With DFT-r2SCAN, we obtain for thallium palladium oxide (TlPd3O4) in Fm-3m, cubic (calculated at 600 K) a cubic forces at classical thermal displacements percent of harmonic of 20, a four phonon percent of heat carrying phonons scattering of 17 and a tunnelling percent of conductivity of 5.